| compound | space group | functional | remark | calculated band gap [eV] |
|---|---|---|---|---|
| Ba3In2WO9 | #71 | hybrid DFT (HSE06) | - | 3.82 |
| EuCl3 | #11 | hybrid DFT (HSE06) | - | 1.49 |
| Ni3PtTe8 | #12 | hybrid DFT (HSE06) | - | 0.00 |
| Ca2MgReN4 | #31 | hybrid DFT (HSE06) | - | 0.91 |
| Cu3Mn3S8 | R-3m | hybrid DFT (HSE06) | - | 0.00 |
| Ca2CuRuO6 | #14 | hybrid DFT (HSE06) | - | 1.00 |
| MgSc2SnO6 | #146 | hybrid DFT (HSE06) | - | 5.57 |
| Na3Y3ZrS8 | #166 | hybrid DFT (HSE06) | - | 2.80 |
| Cs2Pr2ThTe6 | #12 | hybrid DFT (HSE06) | 4f levels left out | 2.04 |
| Ba2Sc2Bi2P | #139 | r2SCAN+rVV10 | - | 0.00 |
| La3Co2ScO9 | P-3m1 | hybrid DFT (HSE06) | - | 3.85 |
| CsNiSbCl6 | #149 | hybrid DFT (HSE06) | - | 3.44 |